trigonal niobium nitride Nb₂N in P-31m, indium diffusing by the vacancy mechanism, substitutional on the Nb site, paired with a Nb vacancy, chemical potentials limited by the elemental phases or spontaneous vacancy formation, competing compounds neglected
functional: r2SCAN
remark: this method missed its lab check; diffusion in real samples may be far faster
activation energy of diffusion with equilibrium vacancies, Nb-rich: 5.91 eV
activation energy of diffusion with equilibrium vacancies, N-rich: 4.33 eV

amorphous Al₂O₃ layer between (001)-oriented TaN electrodes with an additional 4.8 oxygen atoms per square nanometre, interstitial O (2.0 Å into the amorphous Al2O3 from the electrode's outer plane; nearest its centre are O at 0.0 Å, Ta at 1.8 Å and Al at 1.9 Å) in a stack
functional: PBEsol on r2SCAN geometries
remark: atoms' shifts narrowly missed their lab check; one small model of the interface; the stack has a lower, rebuilt form; includes a wider rearrangement of the stack; atoms move off their sites
mean defect-induced chemical shift of the nitrogen 1s binding energy (initial state, 2 atoms at 3.0 Å from the defect centre): -0.05 eV
initial-state contribution to the defect-induced O 1s binding-energy shift of an atom 3.0 Å from the defect's center: 0.10 eV
initial-state contribution to the defect-induced Al 2p binding-energy shift of an atom 3.1 Å from the defect's center: -0.24 eV
defect-induced ΔE_B(O 1s) (initial state, one atom 3.1 Å from the defect center, 3rd highest of 3 distinct values there): -0.41 eV
initial-state O 1s BE shift due to the defect for the atom with the 2nd highest of 3 distinct values 3.1 Å from its center: -0.01 eV
initial-state O 1s core-level shift (CLS) in binding energy due to the defect for a single atom at 3.1 Å from its centre (highest in value of 3 inequivalent sites there): 0.34 eV

F-decorated V_O near the interface between amorphous Al₂O₃ and the (-201) face of β-Ga₂O₃, 1.0 angstroms inside the Al₂O₃ (amorphous) from interface 2
functional: HISS
remark: one site in one model; a lower structure may be missing; not checked against measurements
binding energy (positive if bound) relative to a free F atom (Fermi level at the VBM of β-Ga2O3): 1.80 eV
binding energy (positive if bound) relative to a free F atom (Fermi level at mid-gap of β-Ga2O3): 4.48 eV
binding energy (positive if bound) relative to a free F atom (Fermi level at the CBM of β-Ga2O3): 7.15 eV

amorphous gallium zinc oxide with an atomic Ga:Zn ratio of 2:1, O atom (of a hydroxyl; neighbours Zn at 2.02 Å (which has 4 O), Zn at 2.11 Å (5 O), Ga at 2.23 Å (4 O); H at 0.967 Å; 0.97 Å from the defect) at interstitial H (charge -1; as a hydroxyl; nearest metals Ga at 2.5 Å, Zn at 2.5 Å, Zn at 2.5 Å, Ga at 3.0 Å and Ga at 3.0 Å)
functional: r2SCAN
remark: such values missed their lab check; a learned potential made the glass; metals trap two of the electrons; includes a lasting rearrangement of the glass
nuclear quadrupole coupling constant C_Q of ¹⁷O: -6.98 MHz
quadrupolar asymmetry parameter η_Q: 0.57

F_i in a-In-Ga-Zn-O (In:Ga:Zn = 1:1:2), site where it relaxes to a fluoride ion in charge state -1, d(F–Zn) = 1.95, 2.47 Å, d(F–Ga) = 2.00 Å, E_F = E_CBM, μ_F = ½E(F₂)
functional: DD-PBE0
remark: a learned potential made the glass; not checked against measurements; one site in one model
E_f (q = -1): -3.37 eV

amorphous As2Se3, reaction Se-Se + HF → Se-F + H-Se of one molecule with one Se-Se bond, at one 2.35 Å bond picked for a low transition state, with the attacked Se bonded to 1 Se and 1 As, and the leaving Se to 1 Se and 1 As at an angle of 92° to the bond
functional: r2SCAN+rVV10
remark: a learned potential made the glass; the highest of 2 saddles; the attacked bond doesn't fully break; a higher saddle may lie on the way
theoretical E_LUMO − E_HOMO at Γ for the TS cell: 0.99 eV

H-terminated Ge(100)-(2×1) with one H per dimer atom, reaction Ge-H* + ZrCl4 → Ge-Cl* + ZrHCl3 (ligand's swap with surface hydrogen), slab model with a 1.28 nm² lateral cell
functional: transition-state theory on rev-vdW-DF2//r2SCAN+rVV10
remark: not checked against measurements; the products lie above the transition state
log10(rate/s⁻¹) per free site from the gas at 1 Torr, 100 °C: -8.0
log10(rate/s⁻¹) per free site from the gas at 1 Torr, 200 °C: -6.1
log10(rate/s⁻¹) per free site from the gas at 1 Torr, 300 °C: -4.9
log10(rate/s⁻¹) per free site from the gas at 1 Torr, 400 °C: -3.9
base-10 logarithm of the rate constant (s⁻¹) at 100 °C, with the adsorbed state as the initial state: -2.3
base-10 logarithm of the rate constant (s⁻¹) at 200 °C, with the adsorbed state as the initial state: 0.8

antipolar orthorhombic (Pbca) ZrO2 with La on 6.25% of the cation sites and compensating vacancies on 1.56% of the O sites, clamped to the polar phase's (111) plane at -3% biaxial strain, in its own lowest orientation, one quasi-random Zr30La2O63 cell
functional: PBEsol
remark: not checked against measurements
smallest pseudocubic lattice constant: 4.999 Å
intermediate pseudo-cubic cell parameter: 5.057 Å
largest of the three pseudocubic cell lengths: 5.220 Å